the reaction CH3OH* → CH3O* + H* on Ru(0001) precovered with 2.0 CH2CHCHCH2 per nm², 1.02 nm² cell by RPBE//rev-vdW-DF2 (remark: any barrier to entering the layer is left out) => apparent activation energy relative to the gas-phase reactant 0.85 eV